Computed values

Task: estimate the r²SCAN result for NiMoTi3 in No. 160.
Answer: density ρ 6.61 g/cm3, signed distance to the hull of all other phases (positive above) 74 meV per atom, energy of cohesion 5.02 eV per atom and total DOS at the Fermi energy 0.84 per eV per atom

Q: What does r²SCAN give for CdMg3S4 in No. 215?
A: The E_form is -1.4 eV per atom.

Task: estimate the r²SCAN result for Fe4MnZnO8 in No. 216.
Answer: highest magnetic moment on any atom 3.91 μ_B, magnetisation μ_0M 1.16 T and energetic preference for ferromagnetism over the lowest-lying alternative ordering -187 meV per magnetic atom
In the lab, Mn0.5Zn0.5Fe2O4 (alloy, Fd-3m) shows a saturation magnetisation of 0.25 T (ceramic).

Q: What does HSE give for Al2CuAgTe4 in No. 82?
A: The HSE06 maximum zone-center phonon frequency without the non-analytical term correction is 324 cm⁻¹, the IR intensity of the strongest mode (HSE06) is 614 km/mol per formula unit, the HSE06 total integrated infrared absorption intensity per unit volume is 7.15 km/mol per Å³, the strongest IR line intensity normalized to the sum of all IR intensities, calculated with HSE06 is 37 % and the HSE06 frequency of the most intense IR mode is 317 cm⁻¹.

Task: estimate the r²SCAN result for Ti5Si4 in P41212.
Answer: K_0 151 GPa

Task: estimate the r²SCAN result for ZrNbN in P4/nmm.
Answer: phonon-limited resistivity at room temperature along the most conductive direction (r2SCAN) 21.75 uOhm cm

Task: estimate the HSE06 with spin-orbit coupling result for chalcopyrite magnesium silicon phosphide.
Answer: n-region electron density-of-states mass m_de 0.38 m0 and computed E_g^dir − E_g 0.00 eV

Q: What does r²SCAN give for Mo3Ti5 in No. 12?
A: The density ρ is 6.71 g/cm3, the signed distance to the hull of all other phases (positive above) is 30 meV per atom, the energy of cohesion is 5.10 eV per atom and the total DOS at the Fermi energy is 1.12 per eV per atom.

Task: estimate the r²SCAN result for the (120) surface of Ca2Ag5 in Ibam.
Answer: electron work function 3.4 eV

Task: estimate the Boltzmann equation in r2SCAN+U, with Bi's mass set to 138.9 result for Bi2MgMnO6 in R3 (temperature: 300, grain: 50, mass of: Bi, mass: 138.9) (remark: without scattering by spins).
Answer: r2SCAN+U Boltzmann-transport lattice thermal conductivity κ_lat at room temperature, averaged over x, y and z, with the mass of one element artificially changed 3.97 W/(m·K), largest principal value of the r2SCAN+U BTE lattice thermal conductivity tensor at room temperature after mass substitution on one element 4.06 W/(m·K), lowest directional κ_L at room temperature (r2SCAN+U, phonon BTE, one element's mass altered) 3.93 W/(m·K), lattice thermal conductivity anisotropy ratio κ_max/κ_min at room temperature (BTE, r2SCAN+U, one element's mass changed) 1.03, average isotopically pure lattice thermal conductivity at room temperature (BTE, r2SCAN+U, atomic mass of one element modified) 3.97 W/(m·K) and a-axis lattice thermal conductivity at room temperature (BTE, r2SCAN+U, atomic mass of one element modified) 3.93 W/(m·K)

Task: estimate the r2SCAN+rVV10 result for Cd4TeS3 in No. 121.
Answer: total magnetic moment per atom 0.0 μB/atom

Q: What does r2SCAN with independent particles and HSE06's gap give for Zn2GaO2N in Cmc21?
A: The difference in optical absorption threshold between polarizations is 0.09 eV, the ion-clamped dielectric constant within the independent-particle approximation (IPA) is 4.17, the theoretical maximum solar cell efficiency for a film 500 nm thick is 8.3 % and the absorption coefficient at 589 nm is 0.00 per μm.

Q: What does r²SCAN give for a (11-20)-oriented Al3Ta5B surface in No. 193?
A: The surface energy σ is 2.6 J/m^2.

Task: estimate the r²SCAN result for the (210) surface of LaY5Cu4 in P4/m.
Answer: electron work function 2.9 eV

Q: What does HSE give for olivine-type SnCa2S4?
A: The computed E_gap is 3.5 eV.
Measurements on SnCa2S4 (orthorhombic) find a band gap of 2.32 eV.

Task: estimate the r²SCAN result for Sn2Zn2AsP3 in No. 5.
Answer: lattice thermal conductivity along the most conductive direction at room temperature (BTE, r2SCAN) 27.05 W/(m·K) and κ_L(isotopically pure)/κ_L(natural) − 1 (r2SCAN, 300 K) 5.9 %